First-principles data

| formula | space group | theory | largest atom-resolved magnetic moment [μ_B] | magnetization [T] |
|---|---|---|---|---|
| Co1 O6 Pb2 Ta1 | I4mm | r2SCAN | 2.72 | 0.34 |